{"formula": "gas-phase reaction Mg(NEtMe)2 + NH3 → Mg(NH2)(NEtMe) + HNEtMe", "xc": "ωB97M(2)//PBE0-D3(BJ)", "remark": "not checked against measurements", "ΔH_rxn at 298 K [kJ/mol]": -3.0}
{"formula": "clean strained Si(001)-(2×1), ε∥ = −3.0%", "case": "reaction P (adatom) + Si (top layer) → P (top layer) + Si (adatom) (an adatom's exchange into the top layer), cell cross-section 2.22 nm² parallel to the surface", "xc": "rev-vdW-DF2//r2SCAN+rVV10", "remark": "not checked against measurements", "Ea [eV]": 0.89, "activation energy of the reverse reaction [eV]": 0.54}
{"formula": "polar orthorhombic (Pca21) Hf0.75Zr0.25O2", "case": "stress-free, one quasi-random Hf24Zr8O64 cell", "xc": "PBEsol", "remark": "not checked against measurements", "arithmetic mean of the Voigt and Reuss bulk moduli [GPa]": 218, "Hill average of the shear modulus, μH [GPa]": 111}
{"formula": "low-density a-InGaZnO4 (ρ = 5.53 g/cm³)", "case": "Zn atom (bonded to 4 O; 2.99 Å from the defect) at an O vacancy holding one H (charge +1; as H on metal; the missing O was bonded to 2 In and 1 Zn; nearest metals In at 1.9 Å, In at 2.0 Å, In at 3.2 Å, Zn at 3.4 Å and In at 3.4 Å)", "xc": "LAK on r2SCAN geometries", "remark": "such values missed their lab check; a learned potential made the glass; includes a lasting rearrangement of the glass", "⁶⁷Zn quadrupole coupling constant (C_Q) [MHz]": -13.4}
{"formula": "Si dangling bond back-bonded to one Ge, one O and one Si near the interface of HfO2/SiO2 on Si0.5Ge0.5(001) pseudomorphically strained to Si", "case": "0.4 Å into the Si0.5Ge0.5 from interface 4, the lower (001) face of Si0.5Ge0.5 against SiO2, total charge +1, reaction: Si-H + H on an anion → bare Si + H2", "xc": "HSE06", "remark": "one path at one site in one model; this method missed its lab check", "reverse reaction barrier [eV]": 0.68}
{"formula": "silicon", "sg": "#227", "case": "fluorine interstitial at the 90° Shockley partial, Burgers vector 1/6⟨112⟩, line along ⟨110⟩, glide plane (111), core structure: glide set, with the double-period reconstruction, one defect per 15.4 Å of line", "xc": "HSE06 on r2SCAN geometries", "remark": "the same calculation in r2SCAN missed its lab check", "binding energy to the dislocation (positive = attractive) at a Fermi level 0.09 eV above the VBM [eV]": 0.85, "binding energy to the dislocation (positive = attractive) at a Fermi level 0.97 eV above the VBM [eV]": 1.06}
{"formula": "V", "sg": "Im-3m", "case": "interstitial H, most stable site, H next to 4 V", "xc": "r²SCAN", "remark": "run without spin, though r2SCAN would give the crystal moments", "minimum H-V distance [Å]": 1.76, "shortest distance from H to any V site of the undistorted host lattice [Å]": 1.67}
{"formula": "Ir(111) with a quarter monolayer of O adsorbed at fcc hollows in a (2×2) pattern", "case": "surface O atom (bonded to 3 Ir, and to Zr of the adsorbate; 0.1 Å above the adsorbate-free surface's top heavy atom) beside intact adsorbed ZrCl4, areal coverage of 0.98 per square nanometer", "xc": "r2SCAN+rVV10", "oxygen–iridium bond length [Å]": 2.12, "O(surface)-Zr(adsorbate) bond distance [Å]": 2.16}
{"formula": "ion-pair dissociation of gaseous TeH into Te⁺ and H⁻ by electron impact", "xc": "CCSD(T)//ωB97X-D3(BJ)", "remark": "not checked against measurements", "thermodynamic threshold (T = 0 K) [eV]": 10.83}
{"formula": "nitrogen-doped t-Hf0.5Zr0.5O2 (P42/nmc), anion-site dopant fraction 6.25%, compensating oxygen-vacancy fraction 3.12% of O sites", "case": "zero external stress, random alloy modelled by one Hf16Zr16O58N4 SQS", "xc": "r2SCAN+rVV10", "effective coordination number of nitrogen": 3.9, "average bond length of N [Å]": 2.171}
{"formula": "a-In–Ga–Zn–O with cation ratio In:Ga:Zn = 2:1:2", "case": "O atom (bonded to 3 In and 1 Zn at 2.04 to 2.40 Å), quenched, defect-free, sample ID 4", "xc": "r²SCAN", "remark": "such values missed their lab check; a learned potential made the glass; the sign means little, as η is near 1", "¹⁷O QCC (C_Q) [MHz]": -3.32, "quadrupolar asymmetry": 0.91}
{"formula": "B-tantalum pentoxide", "sg": "#15", "case": "Si at the Ta position (Si_Ta)", "xc": "DD-RSH-CAM", "remark": "this method missed its lab check", "(3+/-) level relative to the valence band maximum [eV]": 2.49, "(3+/-) level's depth below the conduction band minimum [eV]": 3.16}
{"formula": "MeOH adsorbed on bare hexagonal La2O3(0001)", "case": "coverage 0.83 per nm², reacted: split into CH3O (on La) and H (on La and O), 1 O-H bond opened", "xc": "ωB97M-V//r2SCAN+rVV10", "remark": "other products may be lower", "reactive chemisorption energy, gas-phase reference (negative = exothermic) [eV]": -0.91}
{"formula": "a 4-atom Ir cluster on Co(0001)", "case": "unreacted with the surface", "xc": "r2SCAN+rVV10", "remark": "this method missed its lab check; a larger cell may hold a lower, longer shape; rests on an intact structure that is metastable against reacting with the surface", "energy of the heaped or upright form less the flat-lying form [eV]": 1.55}
{"formula": "gas-phase electron-impact dissociative ionization FeH2(CO)2 + e⁻ → FeH2(CO)⁺ (rearranged) + CO + 2e⁻", "xc": "ωB97M-V//ωB97X-D3(BJ)", "remark": "not checked against measurements; unsure, as CCSD(T) disagrees", "thermodynamic threshold (T = 0 K) [eV]": 7.65}
{"formula": "W(110) (clean surface)", "case": "reaction HfCp(OMe)3 → C8H13HfO3* + H* (by C-H scission; HfCp(OMe)3 = (cyclopentadienyl)trimethoxohafnium) at a full inhibitor layer of (dimethylamino)trimethylsilane (bound by SiMe3(NMe2) → SiC5H14N* + ½ H2; 2.0 per nm²), less one molecule per cell,, cell footprint 1.48 nm²", "xc": "rev-vdW-DF2//r2SCAN+rVV10", "remark": "not checked against measurements; other bonds change too", "E(adsorbed products) − E(separated reactants) [eV]": -4.11}
{"formula": "the gas-phase reaction [ZnCl(OAc)]2 → 2 ZnCl(OAc)", "xc": "a collision-limit estimate on PBE0-D3(BJ)", "remark": "not checked against measurements", "common logarithm of an upper bound on the high-pressure-limit rate constant in s⁻¹ at 200 °C": 6.7, "common logarithm of an upper bound on the high-pressure-limit rate constant in s⁻¹ at 300 °C": 8.9, "common logarithm of an upper bound on the high-pressure-limit rate constant in s⁻¹ at 400 °C": 10.4}
{"formula": "COOH(a) → CO(a) + OH(a), Al3Sc(111), Al/Sc termination", "xc": "rev-vdW-DF2", "remark": "this method missed its lab check", "activation barrier relative to the adsorbed reactant [eV]": 0.52}
{"formula": "amorphous hydrogenated silicon with 10 at.% hydrogen content (simulated as H12Si108)", "case": "one HCl molecule, guest in the most stable position of one cell, its centre 2.52 Å from the nearest atom of the empty glass, nearest guest–host pair H–Si at 2.49 Å", "xc": "r2SCAN+rVV10", "remark": "not checked against measurements; a learned potential made the glass; for the intact gas, which may also react with the glass", "solution energy (relative to the free gas, negative if bound) [eV]": -0.32, "ΔZPE of dissolution [eV]": 0.03}
{"formula": "gas-phase reaction V(vinyl)4 → V(vinyl)3 + vinyl", "xc": "r2SCAN-D4//PBE0-D3(BJ)", "remark": "not checked against measurements", "BDE at 298 K [kJ/mol]": 212.9}
{"formula": "clean (110)-oriented RuAl surface", "case": "C atom (bonded to 3 H and Si) of intact adsorbed SiMeCl3, areal coverage of 1.00 per square nanometer", "xc": "PBEsol ΔSCF on r2SCAN+rVV10 geometries", "remark": "not checked against measurements; at best metastable, as a reacted form is lower", "core-level C 1s binding-energy shift (relative to C bonded to 3 H and Si in gaseous SiMeCl3, after adding the adsorbate-free surface's work function) [eV]": -1.18}
{"formula": "the gas-phase dissociation n-C3F7 → C2F5 + CF2", "case": "parent molecule: heptafluoropropyl radical", "xc": "PBE0-D3(BJ)//ωB97X-D3(BJ)", "remark": "not checked against measurements", "bond cleavage energy at 0 K [eV]": 2.42}
{"formula": "4H-SiC", "sg": "P63mc", "case": "interstitial H next to interstitial O, 4H polytype, charge +1, on the C site with 4 Si at 1.88 to 1.90 Å, atom: Si with 1 O at 1.75 Å and 3 C at 1.82 to 1.86 Å, 1.7 Å from the defect", "xc": "PBEsol ΔSCF on r2SCAN geometries", "remark": "such values missed their lab check; the frozen core may make Si's shifts 10 to 20% too large", "Si 2p XPS chemical shift vs. the equivalent site in the defect-free crystal [eV]": 1.23, "Si 2p XPS chemical shift vs. the mean of all silicon sites in the defect-free crystal [eV]": 1.25}
{"formula": "gaseous AlCl2(OCH2CF3)", "xc": "PBE0-D3(BJ)", "permanent electric dipole moment [D]": 3.22, "E_HOMO [eV]": -8.86, "theoretical H-L gap [eV]": 8.23, "zero-point vibrational energy [kJ/mol]": 134.7, "S°_298 [J/(mol K)]": 421, "ω of the strongest IR band (harmonic) [1/cm]": 1238}